[PBE] rhombohedral Ni12Si7 (R-3m): total magnetic moment per atom = 0.0 Bohr magnetons per atom
[HSE06+D3] rhombohedral BiAlO3 (R3m): cell volume per atom = 11 Å³/atom
[r2SCAN+rVV10] orthorhombic BaHgSe2 (Pnnm): heat of formation = -1.3 eV per atom
[r²SCAN] monoclinic U3Rh4Ge4 (Cm) (remark: the magnetic order is undecided): maximum atomic magnetic moment μ_max = 2.10 μB, saturation magnetisation μ_0M_s = 0.34 T, absolute DOS spin polarization at EF = 42 %